Calculated properties

formula	space group	system	theory	remark	result
copper	Fm-3m	one carbon atom captured by a single vacancy	r²SCAN+rVV10 on rescaled r²SCAN geometries	not checked against measurements	log10 of the vacancy-to-host-atom ratio at which half of the carbon is trapped at 100 °C -4.1; log10 of the vacancy-to-host-atom ratio at which half of the carbon is trapped at 400 °C -2.8; log10 of the vacancy-to-host-atom ratio at which half of the carbon is trapped at 800 °C -2.2
bare Ru(0001) versus amorphous SiO2 with 4.1 OH per nm²	-	initial uptake of tris(dimethylamino)silane after the inhibitor aniline (100 Pa; a full layer wherever it stays), precursor at 10 Pa	transition-state theory on optB88-vdW//r²SCAN+rVV10 (no better than guessing on published processes)	r2SCAN+rVV10 missed its lab check on sticking probabilities; first steps on ideal surfaces, not a film's selectivity; one patch of a glass that a learned potential made; the slab has a lower form; this approach missed its lab check on selectivity; uptake on Ru(0001) is rough	log10 of the Ru(0001)/SiO2 uptake rate ratio at 150 °C -1.8; log10 of the Ru(0001)/SiO2 uptake rate ratio at 250 °C -1.9; log10 of the Ru(0001)/SiO2 uptake rate ratio at 350 °C -1.7
hydroxylated α-cristobalite SiO2(101) with 4.9 single silanols per nm²	-	reaction O-SiMe3* + Hf(NEtMe)4 → O-Hf(NEtMe)3* + SiMe3(NEtMe) (inhibitor's displacement; following O-H* + SiMe3(NMe2) → O-SiMe3* + HNMe2; the grafted Si is bonded to one O of the surface), 1.63 nm² cell	ωB97M-V//r²SCAN+rVV10	not checked against measurements; includes a rearrangement after desorption; other bonds change too	product desorption energy -0.99 eV
reaction AlCpI* → AlI* + (Cp)* on Al/Co-terminated CoAl(110)	-	-	RPBE//rev-vdW-DF2	may include the slab's own magnetism; the program warned about an electronic state	activation energy from the adsorbed reactant 0.38 eV